NiAs-type SnCu in P63/mmc, +4.5% shear strain between [0001] and [11-20]
functional: DFT (PBEsol)
remark: without LO-TO splitting
maximum zone-center phonon frequency (no LO-TO splitting): 236 cm^-1

BaGaSc in P4/nmm
functional: SevenNet-l3i5 (machine-learned potential)
remark: doubtful: it relaxed to a cell whose proportions differ from the given one's by over 8%
elastic constant C44: 13.31 GPa
polycrystalline Poisson's ratio ν (Hill average): 0.295
longitudinal sound speed in the polycrystalline material: 3.164 km s⁻¹
S-wave velocity of the polycrystalline material: 1.706 km s⁻¹
Debye temperature derived from elastic moduli: 177.7 K

Ni2YZr2 in I4/mmm
functional: DFT-LDA
D(E) averaged from about 0.2 eV below to about 0.2 eV above E_F: 0.886 states/eV per atom

lanthanum nickel borocarbide in I4/mmm
functional: HSE06 hybrid DFT
remark: without LO-TO splitting
maximum zone-center phonon frequency (no LO-TO splitting): 1291 cm^-1

O6Pd2RaSr in P3m1
functional: PET-MAD-S 1.6 (machine-learned potential)
volume per atom: 14.6 Å³ per atom

A15 elemental tantalum
functional: r2SCAN meta-GGA
D(E) averaged from about 0.2 eV below to about 0.2 eV above E_F: 0.753 states/eV per atom

Ba2Lu2O5 in P4/mmm
functional: DSH+SOC
theoretical bandgap: 4.70 eV

CN2Ta2Ti in P-3m1
functional: r2SCAN meta-GGA
phonon-limited basal-plane resistivity at 300 K: 35.25 μΩ·cm
c-axis electron-phonon resistivity at 300 K: 34.77 μΩ·cm
electron-phonon coupling strength λ: 1.609
electronic mean free path ℓ at 300 K: 1.888 nm

Ba3Ca4O7 in Immm
functional: DFT (PBEsol)
volume per atom: 16.8 Å³ per atom

AlPtSn in F-43m
functional: DFT-LDA
heat of formation: -0.70 eV/atom

PbSSeSn in R-3m, -1% equibiaxial strain in (0001)
functional: r2SCAN+rVV10
volume per atom: 26.2 Å³ per atom

ordered BeHg2Te0.5Se2.5 in Cm, -1.5% equibiaxial strain in (001)
functional: PET-OMAD-S+D3(BJ) (machine-learned potential)
remark: without LO-TO splitting
maximum zone-center phonon frequency (no LO-TO splitting): 532 cm^-1

BiLi2Rb in Pmmn, in the unit cell of CsLi2Bi
functional: r2SCAN meta-GGA
frequency of the highest optical mode at Γ in the computed cell: 363.2 cm^-1

scheelite-type barium tungsten oxide
functional: rSCAN
remark: doubtful: it includes the strain energy of another functional's geometry
heat of formation: -2.87 eV/atom
expt.: formation enthalpy = -1703 kJ/mol (298 K)

ordered Sc0.4In0.2Al0.4N in C2/m, +1% equibiaxial strain in (001)
functional: r2SCAN meta-GGA
theoretical bandgap: 2.17 eV

Al4As4CaSe in R3m
functional: optB88-vdW
remark: doubtful: it includes the strain energy of another functional's geometry
heat of formation: -0.76 eV/atom